Relaxed structures from a DFT study of NF3 adsorbed on fluorinated β-Ga2O3(010), with 2.9 terminal F and 8.7 bridging F per nm²

They can include metastable forms and reference structures, such as a clean host or a free molecule. Learned potentials proposed many of the starting structures, and made any amorphous part.

A slab (F35Ga48NO56), relaxed in r2SCAN+rVV10 with the first 48 atoms held:
140
Lattice="11.595 0 0 -2.9132 11.8541 0 0 0 27" pbc="T T F"
F 0.421 1.846 5.002
F 6.207 1.847 5.006
F 2.45 10.017 5.001
F 8.243 10.016 5
F 1.438 5.93 5.186
F 7.235 5.929 5.186
F 4.337 5.929 5.371
F 10.134 5.93 5.371
Ga 0.072 5.023 6.224
Ga 5.868 5.022 6.224
Ga 2.802 6.839 6.224
Ga 8.6 6.838 6.224
F 1.545 0.019 6.572
F 7.342 0.02 6.572
Ga 1.179 1.976 6.566
Ga 6.975 1.976 6.567
O 1.456 3.825 6.609
F 4.438 3.794 6.647
O 7.253 3.825 6.608
F 10.237 3.793 6.646
O 1.418 8.035 6.608
O 7.216 8.034 6.609
F -1.565 8.067 6.646
F 4.232 8.066 6.645
Ga 1.692 9.885 6.566
Ga 7.489 9.884 6.566
F 1.327 11.842 6.574
F 7.125 11.844 6.573
O 0.003 5.939 7.832
O 2.871 5.923 7.832
O 5.801 5.938 7.832
O 8.669 5.922 7.832
O 2.711 2.022 7.922
O 8.508 2.022 7.923
Ga 2.882 4.02 7.894
Ga 8.68 4.019 7.893
Ga -0.009 7.841 7.893
Ga 5.79 7.84 7.894
O 0.161 9.838 7.921
O 5.959 9.839 7.92
Ga 4.268 1.071 8.055
Ga 10.066 1.071 8.054
O 0.104 1.823 8.086
O 5.9 1.823 8.087
O 2.77 10.037 8.085
O 8.567 10.038 8.085
Ga -1.396 10.79 8.053
Ga 4.402 10.79 8.053
Ga 5.765 4.847 9.32
Ga -0.033 4.85 9.322
Ga 2.906 7.014 9.318
Ga 8.708 7.01 9.322
O 4.159 3.969 9.373
O 9.957 3.969 9.374
O -1.284 7.893 9.374
O 4.513 7.891 9.373
O 1.539 3.849 9.471
O 7.335 3.845 9.471
O 1.336 8.018 9.47
O 7.134 8.009 9.468
O 4.265 0.07 9.601
O 10.064 0.06 9.587
Ga 1.343 1.858 9.563
Ga 7.135 1.856 9.564
Ga 1.529 10.011 9.563
Ga 7.33 10.002 9.559
O -1.393 11.801 9.585
O 4.409 11.799 9.585
Ga 2.988 4.077 10.889
Ga 8.785 4.072 10.891
O 0.061 5.876 10.86
O 5.864 5.866 10.863
O 2.808 5.991 10.858
O 8.606 5.983 10.861
Ga -0.11 7.793 10.892
Ga 5.688 7.779 10.888
O 2.792 2.085 10.991
O 8.59 2.084 10.982
O 0.083 9.787 10.985
O 5.882 9.77 10.979
Ga 10.162 1.081 11.129
O 0.171 1.965 11.082
O 5.969 1.955 11.087
O 2.696 9.913 11.083
O 8.502 9.892 11.075
Ga -1.492 10.78 11.126
Ga 4.311 10.774 11.123
Ga 4.361 1.075 11.164
O 4.218 4.114 12.373
O 10.017 4.115 12.377
Ga 0.052 4.87 12.394
Ga 5.854 4.856 12.396
Ga 2.809 7.018 12.382
Ga 8.613 6.993 12.394
O -1.354 7.748 12.364
O 4.453 7.74 12.364
O 1.607 3.918 12.525
O 7.41 3.905 12.534
O 7.056 7.942 12.526
O 1.247 7.955 12.518
O 1.458 0.012 12.618
O 7.279 -0.001 12.613
Ga 1.45 1.915 12.564
Ga 7.249 1.899 12.559
Ga 7.227 9.941 12.553
Ga 1.428 9.966 12.575
O 7.22 11.842 12.615
O 4.331 0.018 12.684
F -0.113 2.144 13.814
F 5.71 2.129 13.82
O 8.675 2.099 13.839
O -0.003 9.748 13.843
F 2.994 9.68 13.775
O 5.811 9.738 13.845
F 8.78 9.712 13.804
O 2.859 2.128 13.859
Ga 3.113 3.977 13.873
Ga 8.926 3.953 13.884
F 0.075 5.941 13.883
F 2.757 5.94 13.859
F 5.891 5.933 13.881
F 8.583 5.919 13.877
Ga -0.275 7.903 13.88
Ga 5.531 7.891 13.88
Ga 10.061 0.902 14.223
Ga -1.391 10.943 14.22
Ga 4.431 10.927 14.217
Ga 4.254 0.949 14.314
F 2.97 11.788 15.073
F 8.675 11.852 15.077
F -0.065 11.839 15.271
F 5.813 11.845 15.266
F 9.556 4.089 15.506
F 3.828 4.212 15.451
F -1.018 7.767 15.454
F 4.805 7.756 15.462
F 4.455 1.707 16.289
N 5.633 2.622 16.644
F 6.452 1.728 17.233
F 5.101 3.268 17.678

A slab (F35Ga48NO56), relaxed in r2SCAN+rVV10 with the first 48 atoms held:
140
Lattice="11.595 0 0 -2.9132 11.8541 0 0 0 27" pbc="T T F"
F 0.421 1.846 5.002
F 6.207 1.847 5.006
F 2.45 10.017 5.001
F 8.243 10.016 5
F 1.438 5.93 5.186
F 7.235 5.929 5.186
F 4.337 5.929 5.371
F 10.134 5.93 5.371
Ga 0.072 5.023 6.224
Ga 5.868 5.022 6.224
Ga 2.802 6.839 6.224
Ga 8.6 6.838 6.224
F 1.545 0.019 6.572
F 7.342 0.02 6.572
Ga 1.179 1.976 6.566
Ga 6.975 1.976 6.567
O 1.456 3.825 6.609
F 4.438 3.794 6.647
O 7.253 3.825 6.608
F 10.237 3.793 6.646
O 1.418 8.035 6.608
O 7.216 8.034 6.609
F -1.565 8.067 6.646
F 4.232 8.066 6.645
Ga 1.692 9.885 6.566
Ga 7.489 9.884 6.566
F 1.327 11.842 6.574
F 7.125 11.844 6.573
O 0.003 5.939 7.832
O 2.871 5.923 7.832
O 5.801 5.938 7.832
O 8.669 5.922 7.832
O 2.711 2.022 7.922
O 8.508 2.022 7.923
Ga 2.882 4.02 7.894
Ga 8.68 4.019 7.893
Ga -0.009 7.841 7.893
Ga 5.79 7.84 7.894
O 0.161 9.838 7.921
O 5.959 9.839 7.92
Ga 4.268 1.071 8.055
Ga 10.066 1.071 8.054
O 0.104 1.823 8.086
O 5.9 1.823 8.087
O 2.77 10.037 8.085
O 8.567 10.038 8.085
Ga -1.396 10.79 8.053
Ga 4.402 10.79 8.053
Ga 5.765 4.848 9.321
Ga -0.033 4.85 9.322
Ga 2.906 7.014 9.318
Ga 8.708 7.009 9.323
O 4.159 3.969 9.374
O 9.957 3.97 9.373
O -1.284 7.893 9.374
O 4.513 7.891 9.373
O 1.54 3.848 9.472
O 7.335 3.845 9.471
O 1.336 8.018 9.47
O 7.133 8.009 9.468
O 4.265 0.07 9.601
O 10.064 0.06 9.588
Ga 1.342 1.859 9.563
Ga 7.135 1.856 9.565
Ga 1.53 10.011 9.563
Ga 7.329 10.002 9.559
O -1.393 11.802 9.585
O 4.409 11.799 9.586
Ga 2.99 4.077 10.89
Ga 8.784 4.072 10.89
O 0.064 5.877 10.86
O 5.862 5.866 10.865
O 2.81 5.99 10.858
O 8.605 5.984 10.862
Ga -0.111 7.793 10.893
Ga 5.688 7.779 10.888
O 2.792 2.085 10.992
O 8.589 2.084 10.983
O 0.082 9.786 10.984
O 5.882 9.771 10.98
Ga 10.162 1.082 11.129
O 0.172 1.963 11.082
O 5.968 1.957 11.089
O 2.696 9.914 11.083
O 8.501 9.892 11.076
Ga -1.493 10.779 11.124
Ga 4.311 10.776 11.126
Ga 4.362 1.075 11.162
O 4.219 4.114 12.378
O 10.021 4.114 12.369
Ga 0.055 4.87 12.394
Ga 5.856 4.855 12.398
Ga 2.809 7.019 12.38
Ga 8.611 6.991 12.398
O -1.355 7.745 12.367
O 4.452 7.744 12.361
O 1.608 3.916 12.527
O 7.414 3.906 12.535
O 7.055 7.942 12.528
O 1.248 7.956 12.517
O 1.457 0.01 12.616
O 7.276 0.003 12.616
Ga 1.453 1.912 12.564
Ga 7.247 1.904 12.565
Ga 7.223 9.941 12.553
Ga 1.427 9.965 12.574
O 7.219 11.843 12.617
O 4.33 0.016 12.681
F -0.108 2.139 13.813
F 5.71 2.134 13.825
O 8.678 2.103 13.842
O -0.003 9.747 13.843
F 2.993 9.684 13.778
O 5.807 9.739 13.845
F 8.776 9.709 13.807
O 2.864 2.123 13.861
Ga 3.108 3.977 13.873
Ga 8.943 3.952 13.884
F 0.083 5.943 13.881
F 2.765 5.944 13.858
F 5.885 5.935 13.883
F 8.582 5.913 13.882
Ga -0.273 7.901 13.88
Ga 5.526 7.893 13.88
Ga 10.06 0.904 14.224
Ga -1.396 10.937 14.215
Ga 4.427 10.931 14.22
Ga 4.261 0.946 14.31
F 2.955 11.791 15.074
F 8.672 11.85 15.08
F -0.079 11.838 15.271
F 5.811 11.845 15.264
F 9.673 4.088 15.463
F 3.754 4.2 15.481
F -1.011 7.767 15.457
F 4.791 7.761 15.458
F 4.563 1.705 16.285
N 3.35 2.094 17.114
F 3.265 1.008 17.914
F 3.906 3.005 17.911

A slab (F35Ga48NO56), relaxed in r2SCAN+rVV10 with the first 48 atoms held:
140
Lattice="11.595 0 0 -2.9132 11.8541 0 0 0 27" pbc="T T F"
F 0.421 1.846 5.002
F 6.207 1.847 5.006
F 2.45 10.017 5.001
F 8.243 10.016 5
F 1.438 5.93 5.186
F 7.235 5.929 5.186
F 4.337 5.929 5.371
F 10.134 5.93 5.371
Ga 0.072 5.023 6.224
Ga 5.868 5.022 6.224
Ga 2.802 6.839 6.224
Ga 8.6 6.838 6.224
F 1.545 0.019 6.572
F 7.342 0.02 6.572
Ga 1.179 1.976 6.566
Ga 6.975 1.976 6.567
O 1.456 3.825 6.609
F 4.438 3.794 6.647
O 7.253 3.825 6.608
F 10.237 3.793 6.646
O 1.418 8.035 6.608
O 7.216 8.034 6.609
F -1.565 8.067 6.646
F 4.232 8.066 6.645
Ga 1.692 9.885 6.566
Ga 7.489 9.884 6.566
F 1.327 11.842 6.574
F 7.125 11.844 6.573
O 0.003 5.939 7.832
O 2.871 5.923 7.832
O 5.801 5.938 7.832
O 8.669 5.922 7.832
O 2.711 2.022 7.922
O 8.508 2.022 7.923
Ga 2.882 4.02 7.894
Ga 8.68 4.019 7.893
Ga -0.009 7.841 7.893
Ga 5.79 7.84 7.894
O 0.161 9.838 7.921
O 5.959 9.839 7.92
Ga 4.268 1.071 8.055
Ga 10.066 1.071 8.054
O 0.104 1.823 8.086
O 5.9 1.823 8.087
O 2.77 10.037 8.085
O 8.567 10.038 8.085
Ga -1.396 10.79 8.053
Ga 4.402 10.79 8.053
Ga -0.033 4.85 9.322
Ga 5.765 4.85 9.323
Ga 2.91 7.007 9.33
Ga 8.704 7.011 9.322
O 4.157 3.973 9.376
O 9.958 3.968 9.374
O -1.284 7.889 9.374
O 4.515 7.887 9.377
O 1.539 3.85 9.472
O 7.338 3.848 9.471
O 1.335 8.01 9.471
O 7.133 8.012 9.468
O 4.264 0.06 9.588
O 10.062 0.061 9.587
Ga 1.341 1.858 9.562
Ga 7.139 1.858 9.561
Ga 1.532 10.002 9.56
Ga 7.329 10.001 9.561
O -1.39 11.8 9.588
O 4.405 11.8 9.587
Ga 2.986 4.081 10.894
Ga 8.788 4.076 10.891
O 0.064 5.87 10.865
O 5.868 5.868 10.865
O 2.808 5.993 10.877
O 8.612 5.987 10.864
Ga -0.111 7.782 10.89
Ga 5.685 7.783 10.902
O 2.79 2.087 10.984
O 8.588 2.085 10.985
O 0.083 9.774 10.983
O 5.879 9.78 10.981
Ga 4.361 1.084 11.129
Ga 10.159 1.08 11.13
O 0.169 1.961 11.081
O 5.968 1.962 11.079
O 2.701 9.897 11.077
O 8.501 9.898 11.077
Ga -1.49 10.777 11.129
Ga 4.306 10.777 11.128
O 4.226 4.11 12.369
O 10.023 4.107 12.374
Ga 0.06 4.862 12.398
Ga 5.856 4.866 12.401
Ga 2.83 7.005 12.419
Ga 8.611 7.01 12.391
O -1.346 7.747 12.37
O 4.464 7.741 12.381
O 1.612 3.903 12.533
O 7.409 3.907 12.538
O 1.263 7.947 12.54
O 7.053 7.952 12.509
O 1.458 0.013 12.621
O 7.256 0.009 12.621
Ga 1.446 1.914 12.56
Ga 7.243 1.909 12.558
Ga 1.423 9.948 12.556
Ga 7.216 9.939 12.555
O 7.21 11.842 12.619
O 1.409 11.851 12.62
F -0.115 2.135 13.818
F 5.687 2.137 13.809
O 8.674 2.1 13.841
F 2.968 9.733 13.797
F 8.782 9.719 13.801
O -0.004 9.754 13.842
O 2.871 2.107 13.851
Ga 3.151 3.954 13.886
Ga 8.931 3.95 13.879
F 0.073 5.936 13.885
F 2.758 5.893 13.879
F 5.881 5.939 13.891
F 8.587 5.916 13.864
Ga -0.262 7.903 13.882
Ga 5.54 7.9 13.929
O 5.794 9.75 13.851
Ga 4.256 0.909 14.228
Ga 10.051 0.898 14.226
Ga -1.388 10.948 14.224
Ga 4.405 10.941 14.225
F 5.788 0.003 15.085
F 8.671 11.848 15.085
F 2.889 0.001 15.269
F 8.684 -0.001 15.27
F 4.49 7.771 15.333
F 3.924 4.087 15.448
F 7.251 7.849 15.403
F 9.564 4.115 15.499
F -0.985 7.769 15.467
N 7.145 6.751 16.424
F 8.431 6.628 16.768
F 6.616 7.438 17.458
